Calculated properties

Formula; Space group; Case; Theory; Remark; Result
NpCl4; I41/amd, no. 141; (100) slab, outermost layer Cl, subsurface NpCl2; r2SCAN+rVV10; -; "offset of occupied surface levels above the VB edge 0.10 eV; average surface stress (fxx + fyy)/2 (positive in tension) -0.2 N/m"
Rb3Cr(OH)6; R-3c; (01-12) surface, ending in half a plane of Rb over H; r2SCAN+U; -; "offset of occupied surface levels above the VB edge 0.15 eV; average surface stress (fxx + fyy)/2 (positive in tension) 0.1 N/m"
olivine FePO4; -; (110) slab, outermost layer O, subsurface O, P, a half-occupied layer of O, Fe, a half-occupied layer of O, O, O and P; r2SCAN+U; -; "offset of occupied surface levels above the VB edge 1.87 eV; average surface stress (fxx + fyy)/2 (positive in tension) -0.9 N/m"
InAlN2; I-42d; (101) surface, ending in half a plane of N over In; DFT-r2SCAN; -; "offset of occupied surface levels above the VB edge 0.44 eV; empty surface state depth below EC 0.52 eV; average surface stress (fxx + fyy)/2 (positive in tension) -0.2 N/m"
Ba3YRu2O9; P63/mmc; (0001) surface, ending in half a plane of Y over 3 O; DFT-r2SCAN; -; "offset of occupied surface levels above the VB edge 0.19 eV; average surface stress (fxx + fyy)/2 (positive in tension) 0.3 N/m"
Dy2O2(SO4); C2/c; (310) surface, ending in O over 4 O; DFT-r2SCAN; 4f levels left out; "offset of occupied surface levels above the VB edge 0.39 eV; empty surface state depth below EC 0.29 eV; average surface stress (fxx + fyy)/2 (positive in tension) 2.1 N/m"
kukharenkoite-(La) (Ba2LaC3O9F); -; (001) slab, outermost layer O, subsurface C; DFT-r2SCAN; -; "offset of occupied surface levels above the VB edge 0.57 eV; average surface stress (fxx + fyy)/2 (positive in tension) -0.2 N/m"
InCoLa3S7; P63, no. 173; (10-10) slab, outermost layer S, subsurface S and La; DFT-r2SCAN; -; "offset of occupied surface levels above the VB edge 0.17 eV; average surface stress (fxx + fyy)/2 (positive in tension) 1.4 N/m"
KGaCr2O8; C2/m; (100) surface, ending in O over O and Cr; DFT-r2SCAN; -; "offset of occupied surface levels above the VB edge 0.54 eV; average surface stress (fxx + fyy)/2 (positive in tension) 0.5 N/m"
Y2BaSi2O7F2; P-1, no. 2; (010) slab, outermost layer F, subsurface O; DFT-r2SCAN; -; "offset of occupied surface levels above the VB edge 0.45 eV; empty surface state depth below EC 0.22 eV; average surface stress (fxx + fyy)/2 (positive in tension) 1.0 N/m"
TcSbO2F8; P21/c, no. 14; (10-1) slab, outermost layer 2 F, subsurface F; r2SCAN+rVV10; -; "offset of occupied surface levels above the VB edge 0.11 eV; empty surface state depth below EC 0.55 eV; average surface stress (fxx + fyy)/2 (positive in tension) 0.1 N/m"
TTCP (Ca4O9P2); -; (100) slab, outermost layer Ca, subsurface CaO, 2 O and O; DFT-r2SCAN; -; "offset of occupied surface levels above the VB edge 0.84 eV; empty surface state depth below EC 1.23 eV; average surface stress (fxx + fyy)/2 (positive in tension) 0.7 N/m"
C6H15NO8; P21; (101) surface, ending in H (out of 3 H) over HO, H, O, 2 H (out of 3 H) and N; r2SCAN+rVV10; -; "offset of occupied surface levels above the VB edge 0.27 eV; average surface stress (fxx + fyy)/2 (positive in tension) 0.2 N/m"
BiLaO4; C2/c, no. 15; (11-1) slab, outermost layer O, subsurface Bi; DFT-r2SCAN; -; "offset of occupied surface levels above the VB edge 0.14 eV; average surface stress (fxx + fyy)/2 (positive in tension) 1.0 N/m"
NiCN2; P63/mmc, no. 194; (10-10) slab, outermost layer CN2, subsurface 2 Ni; DFT-r2SCAN; -; "offset of occupied surface levels above the VB edge 0.38 eV; empty surface state depth below EC 0.13 eV; average surface stress (fxx + fyy)/2 (positive in tension) 0.8 N/m"
NbCa7Si2N9; P21/m, no. 11; (101) slab, outermost layer N, subsurface Ca; DFT-r2SCAN; -; "offset of occupied surface levels above the VB edge 0.24 eV; empty surface state depth below EC 1.06 eV; average surface stress (fxx + fyy)/2 (positive in tension) 1.3 N/m"